Computed values

[DFT-r2SCAN] NaCdFe₂F₉ [C2/c, No. 15]: largest atomic spin magnetic moment = 4.270 Bohr magnetons
[PBE+U] MgCo3Ge2O8 [P-3m1]: largest atomic spin magnetic moment = 2.710 Bohr magnetons
[DFT-r2SCAN] CoHfO3 [R-3]: largest atomic spin magnetic moment = 2.579 Bohr magnetons
[PW91] rutile MnF₂, under biaxial strain of +3.6% in the (001) plane, other dimensions fixed (remark: not the ground state): largest atomic spin magnetic moment = 4.717 Bohr magnetons, strain energy per atom = 19.24 meV per atom, mean in-plane stress (negative in compression) = 5.824 GPa; vs measured: unstrained MnF2 (rutile, P42/mnm): ordered moment 5 μB (for Mn)